DFT results

formula  method  remark  ΔEr (each adsorbed species calculated separately) [eV]
CH3CH* + O* → CH2CH* + OH* on Rh(100)  r²SCAN+rVV10//rev-vdW-DF2  not checked against measurements  -0.35